Relaxed structures from a DFT study of Mg on Si's site at the 90° Shockley partial in Si (Fd-3m)

They can include metastable forms and reference structures, such as a clean host or a free molecule. Learned potentials proposed many of the starting structures, and made any amorphous part.

The defect in the dipole's cell (MgSi575, charge -1, net moment 1 μB), relaxed in r2SCAN:
576
Lattice="18.8433 -18.9121 -0.0004 21.0148 18.9121 -0.0003 0 0 15.3992" pbc="T T T"
Si 16.453 -12.987 0.046
Si 23.082 -12.99 0.046
Si 18.669 -12.2 0.04
Si 25.255 -12.156 0.039
Si 11.933 -9.841 0.031
Si 18.641 -9.839 -0.001
Si 14.172 -9.043 0
Si 9.705 -5.784 0.048
Si 30.741 3.4 0.043
Si 30.727 5.809 0.036
Si 32.954 6.675 0.044
Si 26.254 9.062 0.003
Si 21.784 9.852 -0.001
Si 28.494 9.862 0.033
Si 15.161 12.169 0.03
Si 21.75 12.213 0.037
Si 17.334 13.001 0.036
Si 23.965 13.002 0.048
Si 21.004 -16.15 0.1
Si 16.546 -15.349 0.087
Si 7.474 -6.652 0.052
Si 9.695 -3.369 0.069
Si 31.778 -2.874 0.068
Si 5.063 -2.746 0.108
Si 35.346 2.76 0.097
Si 8.645 2.896 0.13
Si 4.337 3.57 0.102
Si 17.233 15.354 0.083
Si 23.866 15.361 0.09
Si 19.41 16.163 0.093
Si 31.413 -0.567 0.191
Si 37.929 -0.392 0.181
Si 2.476 0.405 0.189
Si 35.665 0.399 0.226
Si 4.734 -0.391 0.259
Si 9.088 0.619 0.534
Si 11.359 0.627 1.424
Si 15.749 -0.397 1.693
Si 24.708 0.397 1.711
Si 26.457 -3.607 1.843
Si 13.152 -3.472 1.825
Si 19.912 -3.539 1.832
Si 15.453 -2.741 1.821
Si 22.15 -2.734 1.825
Mg 29.292 -0.492 1.766
Si 22.436 -0.385 1.759
Si 18.013 0.393 1.757
Si 18.29 2.743 1.818
Si 24.987 2.746 1.831
Si 11.775 2.909 1.785
Si 20.527 3.548 1.832
Si 27.285 3.481 1.843
Si 13.991 3.592 1.804
Si 14.053 5.929 1.844
Si 21.942 -9.851 1.921
Si 15.292 -9.839 1.929
Si 28.518 -9.799 1.868
Si 17.525 -9.055 1.919
Si 24.135 -9.048 1.914
Si 30.725 -6.792 1.86
Si 17.563 -6.691 1.878
Si 24.159 -6.709 1.878
Si 13.086 -5.852 1.88
Si 19.796 -5.899 1.871
Si 26.356 -5.934 1.861
Si 28.656 -2.945 1.878
Si 20.633 5.908 1.87
Si 27.338 5.862 1.883
Si 16.259 6.701 1.866
Si 22.866 6.701 1.881
Si 9.684 6.798 1.862
Si 16.279 9.045 1.904
Si 22.897 9.065 1.919
Si 11.903 9.806 1.864
Si 18.475 9.854 1.915
Si 25.128 9.853 1.932
Si 17.687 -16.143 2.018
Si 19.884 -15.351 2.016
Si 13.081 -13.019 1.978
Si 19.781 -12.996 1.971
Si 15.31 -12.212 1.965
Si 21.978 -12.203 1.965
Si 10.813 -9.022 1.958
Si 10.827 -6.617 1.96
Si 32.898 -5.972 1.952
Si 6.316 -5.883 1.982
Si 32.829 -3.637 2.006
Si 6.243 -3.511 2.019
Si 34.966 -2.767 2.014
Si 8.464 -2.647 2.03
Si 31.926 2.659 2.011
Si 5.436 2.769 2.037
Si 34.158 3.517 2.011
Si 7.565 3.66 2.042
Si 7.506 5.991 1.97
Si 29.595 6.631 1.954
Si 29.609 9.036 1.957
Si 18.435 12.209 1.955
Si 25.103 12.223 1.967
Si 20.634 13.004 1.967
Si 20.527 15.36 2.01
Si 22.725 16.154 2.02
Si 1.402 -0.399 2.105
Si 34.541 -0.431 2.147
Si 39.006 0.409 2.096
Si 32.219 0.295 2.243
Si 5.802 0.422 2.208
Si 8.084 -0.31 2.393
Si 12.377 -0.304 3.419
Si 14.672 0.403 3.593
Si 27.834 0.448 3.582
Si 25.419 -2.736 3.739
Si 12.027 -2.645 3.741
Si 19.091 -0.399 3.688
Si 25.648 -0.375 3.69
Si 21.348 0.406 3.693
Si 15 2.746 3.721
Si 17.223 3.537 3.746
Si 10.773 3.757 3.736
Si 18.636 -9.844 3.849
Si 25.222 -9.833 3.843
Si 20.85 -9.05 3.841
Si 27.417 -9.06 3.799
Si 14.167 -9.047 3.849
Si 14.199 -6.666 3.809
Si 20.883 -6.691 3.803
Si 27.421 -6.745 3.783
Si 29.655 -6.121 3.813
Si 16.454 -5.902 3.797
Si 23.095 -5.888 3.795
Si 29.642 -3.839 3.766
Si 16.557 -3.539 3.752
Si 23.203 -3.53 3.761
Si 18.82 -2.751 3.752
Si 28.33 2.722 3.831
Si 21.615 2.758 3.754
Si 23.877 3.548 3.76
Si 17.325 5.893 3.786
Si 23.973 5.911 3.802
Si 10.779 6.062 3.775
Si 12.999 6.736 3.773
Si 19.54 6.698 3.798
Si 26.227 6.683 3.817
Si 13 9.056 3.792
Si 19.57 9.057 3.835
Si 15.195 9.837 3.831
Si 21.784 9.852 3.848
Si 21.002 -16.153 3.949
Si 16.542 -15.353 3.934
Si 16.449 -12.992 3.895
Si 23.079 -12.995 3.896
Si 18.665 -12.204 3.889
Si 25.252 -12.165 3.89
Si 11.927 -9.847 3.882
Si 7.474 -6.652 3.901
Si 9.705 -5.784 3.897
Si 9.696 -3.369 3.918
Si 35.342 2.754 3.941
Si 30.692 3.38 3.915
Si 30.706 5.796 3.895
Si 32.939 6.665 3.898
Si 26.253 9.062 3.852
Si 28.493 9.861 3.882
Si 15.158 12.173 3.87
Si 21.75 12.213 3.886
Si 17.333 13.002 3.884
Si 23.965 13.002 3.896
Si 17.23 15.356 3.932
Si 23.866 15.361 3.938
Si 19.407 16.162 3.938
Si 31.745 -2.911 3.959
Si 5.064 -2.746 3.956
Si 37.91 -0.395 4.011
Si 2.475 0.403 4.035
Si 8.647 2.897 3.979
Si 4.335 3.566 3.951
Si 4.734 -0.391 4.107
Si 35.633 0.391 4.051
Si 31.246 -0.632 4.303
Si 9.092 0.619 4.383
Si 28.986 -0.607 5.267
Si 11.362 0.627 5.274
Si 15.748 -0.397 5.543
Si 28.64 -2.905 5.63
Si 22.365 -0.382 5.648
Si 18.011 0.393 5.609
Si 24.599 0.418 5.614
Si 11.776 2.909 5.635
Si 28.52 -9.805 5.721
Si 30.748 -6.831 5.738
Si 17.558 -6.692 5.729
Si 24.163 -6.696 5.723
Si 13.086 -5.852 5.73
Si 19.79 -5.901 5.723
Si 26.368 -5.929 5.701
Si 26.426 -3.591 5.665
Si 13.151 -3.472 5.675
Si 19.898 -3.542 5.687
Si 15.453 -2.742 5.671
Si 22.13 -2.736 5.682
Si 18.289 2.742 5.668
Si 24.959 2.764 5.696
Si 20.525 3.548 5.683
Si 13.992 3.592 5.654
Si 27.244 3.558 5.735
Si 14.054 5.93 5.694
Si 20.632 5.908 5.719
Si 16.259 6.701 5.714
Si 22.865 6.702 5.731
Si 9.685 6.792 5.714
Si 11.912 9.775 5.733
Si 13.085 -13.017 5.826
Si 19.782 -12.995 5.819
Si 15.312 -12.21 5.814
Si 21.98 -12.2 5.814
Si 15.292 -9.839 5.779
Si 21.945 -9.846 5.771
Si 17.523 -9.055 5.769
Si 10.813 -9.019 5.808
Si 24.14 -9.04 5.761
Si 10.828 -6.615 5.81
Si 32.913 -5.988 5.808
Si 6.317 -5.883 5.831
Si 27.319 5.915 5.769
Si 7.506 5.988 5.821
Si 29.59 6.64 5.812
Si 16.279 9.046 5.751
Si 29.608 9.042 5.81
Si 22.897 9.065 5.769
Si 18.475 9.853 5.764
Si 25.128 9.854 5.782
Si 18.436 12.208 5.802
Si 25.104 12.223 5.816
Si 20.634 13.004 5.814
Si 17.687 -16.143 5.864
Si 19.885 -15.35 5.864
Si 32.851 -3.655 5.864
Si 6.244 -3.512 5.868
Si 34.978 -2.763 5.869
Si 8.466 -2.647 5.878
Si 1.396 -0.399 5.947
Si 38.996 0.407 5.93
Si 31.943 2.662 5.856
Si 5.436 2.768 5.886
Si 34.168 3.521 5.856
Si 7.566 3.658 5.892
Si 20.528 15.36 5.856
Si 22.725 16.154 5.867
Si 34.585 -0.416 6.011
Si 5.806 0.422 6.054
Si 8.086 -0.31 6.241
Si 32.293 0.312 6.153
Si 12.378 -0.304 7.271
Si 28.05 0.303 7.285
Si 14.674 0.402 7.446
Si 25.748 -0.392 7.467
Si 27.423 -9.05 7.647
Si 27.424 -6.73 7.629
Si 29.644 -6.053 7.627
Si 16.452 -5.902 7.649
Si 23.1 -5.886 7.643
Si 29.642 -3.745 7.584
Si 16.552 -3.539 7.606
Si 23.205 -3.529 7.607
Si 18.812 -2.751 7.608
Si 25.427 -2.738 7.584
Si 12.027 -2.645 7.592
Si 19.065 -0.398 7.556
Si 21.308 0.413 7.572
Si 15 2.745 7.571
Si 28.389 2.656 7.603
Si 21.601 2.764 7.613
Si 17.223 3.536 7.597
Si 23.861 3.559 7.622
Si 10.772 3.754 7.587
Si 17.326 5.892 7.635
Si 10.78 6.058 7.627
Si 13.003 6.723 7.631
Si 19.54 6.697 7.649
Si 16.453 -12.988 7.743
Si 23.082 -12.991 7.745
Si 18.669 -12.201 7.738
Si 25.255 -12.158 7.739
Si 11.928 -9.846 7.731
Si 18.638 -9.841 7.698
Si 25.226 -9.825 7.691
Si 14.168 -9.046 7.7
Si 20.853 -9.047 7.69
Si 14.198 -6.666 7.66
Si 20.886 -6.689 7.652
Si 9.705 -5.782 7.748
Si 30.715 5.801 7.742
Si 23.965 5.922 7.66
Si 26.21 6.715 7.687
Si 32.946 6.667 7.746
Si 13.008 9.038 7.656
Si 19.57 9.056 7.685
Si 26.246 9.085 7.716
Si 15.2 9.828 7.683
Si 21.785 9.851 7.698
Si 28.492 9.868 7.734
Si 15.17 12.163 7.725
Si 21.752 12.212 7.734
Si 17.341 12.999 7.735
Si 23.966 13.003 7.745
Si 21.005 -16.15 7.796
Si 16.55 -15.348 7.782
Si 7.474 -6.648 7.752
Si 9.696 -3.367 7.768
Si 31.774 -2.893 7.803
Si 5.065 -2.746 7.804
Si 35.353 2.759 7.789
Si 8.646 2.895 7.83
Si 30.721 3.384 7.755
Si 4.338 3.569 7.799
Si 17.241 15.353 7.782
Si 23.868 15.361 7.785
Si 19.417 16.162 7.789
Si 37.936 -0.393 7.864
Si 2.481 0.405 7.874
Si 35.674 0.4 7.907
Si 4.737 -0.391 7.951
Si 31.324 -0.611 8.17
Si 9.088 0.617 8.234
Si 29.07 -0.616 9.128
Si 11.359 0.625 9.125
Si 15.743 -0.397 9.402
Si 24.687 0.405 9.424
Si 26.44 -3.58 9.515
Si 13.15 -3.472 9.527
Si 19.906 -3.539 9.535
Si 28.658 -2.899 9.497
Si 15.452 -2.742 9.525
Si 22.143 -2.733 9.529
Si 22.422 -0.383 9.472
Si 18.004 0.395 9.476
Si 18.285 2.744 9.524
Si 24.976 2.753 9.533
Si 11.775 2.906 9.486
Si 27.278 3.487 9.54
Si 13.993 3.585 9.507
Si 20.521 3.551 9.543
Si 14.057 5.92 9.549
Si 15.296 -9.835 9.628
Si 21.949 -9.841 9.62
Si 28.52 -9.798 9.569
Si 17.528 -9.052 9.619
Si 24.145 -9.034 9.611
Si 30.736 -6.787 9.563
Si 17.563 -6.689 9.578
Si 24.169 -6.69 9.573
Si 13.085 -5.852 9.58
Si 19.796 -5.898 9.573
Si 26.375 -5.92 9.551
Si 20.628 5.911 9.575
Si 27.336 5.871 9.587
Si 16.261 6.697 9.565
Si 22.861 6.704 9.59
Si 9.686 6.797 9.563
Si 16.283 9.04 9.602
Si 22.895 9.068 9.624
Si 11.905 9.807 9.568
Si 18.478 9.85 9.614
Si 25.121 9.867 9.641
Si 17.697 -16.138 9.711
Si 19.892 -15.345 9.713
Si 13.092 -13.012 9.675
Si 19.788 -12.99 9.669
Si 15.319 -12.205 9.663
Si 21.985 -12.195 9.663
Si 10.813 -9.02 9.657
Si 10.827 -6.616 9.66
Si 32.919 -5.987 9.653
Si 6.315 -5.88 9.682
Si 32.862 -3.656 9.711
Si 6.242 -3.509 9.719
Si 34.99 -2.761 9.715
Si 8.464 -2.646 9.729
Si 31.961 2.663 9.706
Si 5.434 2.77 9.736
Si 34.181 3.528 9.704
Si 7.564 3.661 9.742
Si 7.506 5.992 9.67
Si 29.594 6.637 9.656
Si 29.608 9.041 9.658
Si 18.443 12.204 9.653
Si 25.099 12.233 9.671
Si 20.639 13.002 9.664
Si 20.535 15.358 9.705
Si 22.731 16.154 9.717
Si 1.418 -0.397 9.791
Si 39.033 0.415 9.771
Si 34.633 -0.41 9.861
Si 5.799 0.423 9.906
Si 32.353 0.32 10.014
Si 8.08 -0.31 10.092
Si 12.371 -0.306 11.122
Si 28.074 0.315 11.113
Si 25.778 -0.391 11.322
Si 14.665 0.401 11.299
Si 25.441 -2.735 11.437
Si 12.024 -2.646 11.443
Si 19.103 -0.399 11.401
Si 21.369 0.404 11.416
Si 14.998 2.743 11.425
Si 10.772 3.757 11.436
Si 18.643 -9.836 11.548
Si 25.228 -9.822 11.541
Si 14.171 -9.043 11.549
Si 20.858 -9.043 11.54
Si 27.425 -9.045 11.497
Si 14.201 -6.663 11.509
Si 20.892 -6.685 11.502
Si 27.43 -6.724 11.481
Si 29.65 -6.049 11.48
Si 16.457 -5.899 11.499
Si 23.107 -5.881 11.494
Si 29.657 -3.742 11.453
Si 16.56 -3.537 11.456
Si 23.216 -3.524 11.457
Si 18.824 -2.749 11.459
Si 28.403 2.66 11.453
Si 21.618 2.758 11.46
Si 17.219 3.538 11.451
Si 23.882 3.541 11.471
Si 17.323 5.894 11.489
Si 23.974 5.908 11.507
Si 10.779 6.061 11.476
Si 12.999 6.735 11.472
Si 19.537 6.7 11.503
Si 26.226 6.685 11.516
Si 13.002 9.054 11.492
Si 19.569 9.059 11.538
Si 15.2 9.827 11.529
Si 21.003 -16.149 11.649
Si 16.562 -15.341 11.63
Si 16.461 -12.982 11.593
Si 23.082 -12.989 11.596
Si 18.675 -12.196 11.588
Si 25.255 -12.156 11.589
Si 11.931 -9.842 11.58
Si 7.472 -6.65 11.601
Si 9.704 -5.784 11.597
Si 9.694 -3.369 11.618
Si 31.794 -2.895 11.647
Si 35.37 2.767 11.635
Si 30.733 3.391 11.597
Si 30.72 5.805 11.588
Si 32.951 6.671 11.595
Si 26.252 9.065 11.553
Si 21.783 9.855 11.552
Si 28.492 9.864 11.582
Si 15.172 12.159 11.571
Si 21.75 12.215 11.588
Si 17.344 12.996 11.582
Si 23.963 13.008 11.601
Si 17.248 15.348 11.628
Si 23.865 15.366 11.641
Si 19.422 16.16 11.635
Si 5.063 -2.744 11.657
Si 37.982 -0.389 11.699
Si 2.473 0.405 11.735
Si 35.748 0.415 11.731
Si 8.645 2.897 11.679
Si 4.336 3.57 11.651
Si 4.732 -0.389 11.808
Si 31.373 -0.607 11.999
Si 9.086 0.619 12.084
Si 29.127 -0.602 12.941
Si 11.356 0.627 12.975
Si 15.749 -0.398 13.245
Si 22.469 -0.387 13.335
Si 18.012 0.393 13.311
Si 24.76 0.388 13.314
Si 11.774 2.908 13.336
Si 28.52 -9.797 13.42
Si 30.736 -6.794 13.415
Si 17.567 -6.686 13.428
Si 24.175 -6.685 13.424
Si 13.086 -5.852 13.43
Si 19.801 -5.895 13.423
Si 26.382 -5.911 13.404
Si 26.457 -3.57 13.37
Si 13.151 -3.472 13.375
Si 19.919 -3.536 13.387
Si 28.675 -2.877 13.362
Si 15.453 -2.742 13.373
Si 22.16 -2.733 13.386
Si 18.29 2.743 13.37
Si 24.996 2.743 13.39
Si 20.527 3.548 13.386
Si 27.288 3.491 13.393
Si 13.989 3.592 13.355
Si 14.052 5.93 13.394
Si 20.633 5.908 13.421
Si 27.34 5.873 13.433
Si 16.257 6.702 13.417
Si 22.866 6.7 13.433
Si 9.685 6.799 13.412
Si 11.905 9.803 13.415
Si 13.102 -13.001 13.523
Si 19.786 -12.991 13.521
Si 15.326 -12.198 13.512
Si 21.984 -12.195 13.515
Si 15.3 -9.829 13.478
Si 21.951 -9.839 13.471
Si 10.815 -9.02 13.507
Si 17.531 -9.048 13.468
Si 24.147 -9.03 13.462
Si 10.828 -6.616 13.51
Si 32.92 -5.997 13.498
Si 6.316 -5.883 13.532
Si 31.981 2.69 13.543
Si 34.196 3.543 13.55
Si 7.506 5.992 13.52
Si 29.598 6.638 13.504
Si 16.279 9.046 13.455
Si 29.61 9.041 13.506
Si 22.897 9.064 13.47
Si 18.475 9.853 13.467
Si 25.128 9.853 13.483
Si 18.437 12.208 13.507
Si 25.103 12.223 13.518
Si 20.634 13.006 13.518
Si 17.689 -16.14 13.568
Si 19.888 -15.347 13.567
Si 32.863 -3.671 13.558
Si 6.242 -3.511 13.569
Si 34.99 -2.768 13.556
Si 8.463 -2.647 13.58
Si 39.007 0.411 13.647
Si 5.435 2.77 13.587
Si 7.565 3.661 13.592
Si 20.529 15.362 13.561
Si 22.725 16.157 13.572
Si 1.402 -0.396 13.657
Si 34.711 -0.407 13.66
Si 5.8 0.423 13.758
Si 32.487 0.369 13.766
Si 8.081 -0.31 13.943
Si 28.255 0.335 14.934
Si 12.375 -0.304 14.969
Si 14.671 0.403 15.143
Si 19.094 -0.399 15.239
Si 25.908 -0.397 15.213
Si 21.353 0.405 15.245
Si 27.424 -9.04 15.346
Si 27.429 -6.719 15.336
Si 29.647 -6.031 15.32
Si 16.457 -5.899 15.348
Si 23.112 -5.88 15.347
Si 29.637 -3.726 15.338
Si 16.559 -3.537 15.303
Si 23.24 -3.52 15.312
Si 18.822 -2.75 15.304
Si 25.475 -2.734 15.307
Si 12.026 -2.645 15.292
Si 14.999 2.746 15.27
Si 28.429 2.67 15.299
Si 21.619 2.758 15.305
Si 17.222 3.537 15.296
Si 23.882 3.545 15.313
Si 10.771 3.757 15.286
Si 17.325 5.894 15.336
Si 10.778 6.062 15.325
Si 12.998 6.735 15.323
Si 19.54 6.698 15.349
Si 13 9.054 15.342
Si 25.228 -9.822 15.391
Si 20.856 -9.045 15.391
Si 14.202 -6.663 15.359
Si 20.895 -6.684 15.352
Si 23.974 5.91 15.352
Si 26.227 6.682 15.365
Si 19.569 9.057 15.386
Si 15.195 9.834 15.384
